Computed values

Calculations on Ni3PdSi4 (space group P21/m, no. 11) with r2SCAN yield a bulk modulus of 176 GPa.
Calculations on ScZr2N3 (space group P63/mmc, no. 194) with r²SCAN+rVV10 yield a bulk modulus of 241 GPa.
Calculations on BaMn2O3 (space group Immm, no. 71) with r²SCAN+U yield a bulk modulus of 113 GPa.
Calculations on La2Cu2O5 (space group Pnma, no. 62) with r²SCAN+U yield a bulk modulus of 134 GPa.